Simulation summary

[PBEsol ΔSCF on r2SCAN+rVV10 geometries] α-cristobalite SiO2(101) with 4.9 single silanols per nm², C atom (in C6H20HfLaN3O2; bonded to 3 H and N; one of 5 alike) of the adsorbed product of the step La-O-H* + Hf(NMe2)4 → La-O-Hf(NMe2)3* + HNMe2 (earlier: LaCp3 binds at O-H and loses Cp as CpH, then H2O replaces the grafted group's Cp with OH, releasing CpH (twice)), coverage 0.61 per nm² (remark: not checked against measurements; the product may have lower forms): C 1s XPS chemical shift vs. C bonded to 3 H and one N in gaseous tetrakis(dimethylamido)hafnium = 0.09 eV